Computed values

We ran Stillinger-Weber (force field) on Hg3ZnSeTe3 (Pmm2) (+1.6% biaxial strain in the (001) plane) and found that its energy relative to the unstrained structure is 2.826 meV atom⁻¹ and its mean in-plane stress σ$_∥$ (positive = tensile) is 0.906 GPa.

When KNa$_2$Au$_3$SbP (No. 160) ((0001) in-plane biaxial strain of +1.6%) is calculated with PET-OMat-S (machine-learned potential), the energy relative to the unstrained structure is 1.503 meV atom⁻¹ and the mean in-plane stress σ$_∥$ (positive = tensile) is 0.572 GPa.

When wurtzite ZnO (P63mc) (-0.5% uniaxial strain along [1-100]) is calculated with DFT (r2SCAN), the energy relative to the unstrained structure is 0.109 meV atom⁻¹ and the uniaxial stress (tension positive) is -0.590 GPa.

We ran DFT (r2SCAN) on RbPtO$_6$Cl (No. 149) (uniaxial strain ε = +1% along [0001]) and found that its energy relative to the unstrained structure is 0.302 meV atom⁻¹ and its uniaxial stress (tension positive) is 0.644 GPa.

When Hf2N2S (P-3m1) (+0.75% uniaxial strain along [0001]) is calculated with N12, the energy relative to the unstrained structure is 0.456 meV atom⁻¹ and the uniaxial stress (tension positive) is 1.740 GPa.

When Al$_2$NP (No. 156) ((11-20) in-plane biaxial strain of +1.6%, no out-of-plane cell relaxation) is calculated with DFT (PBEsol), the energy relative to the unstrained structure is 6.470 meV atom⁻¹ and the mean in-plane stress σ$_∥$ (positive = tensile) is 4.299 GPa.

We ran PET-OMat-S+D3(BJ) (machine-learned potential) on ferroelectric LiNbO$_3$ ((0001) in-plane biaxial strain of +1%, no out-of-plane cell relaxation) and found that its energy relative to the unstrained structure is 1.718 meV atom⁻¹ and its mean in-plane stress σ$_∥$ (positive = tensile) is 2.488 GPa.

We ran DFT (r2SCAN) on SrCO$_3$ (No. 160) (uniaxial strain ε = +2% along [1-100]) and found that its energy relative to the unstrained structure is 1.931 meV atom⁻¹ and its uniaxial stress (tension positive) is 2.401 GPa.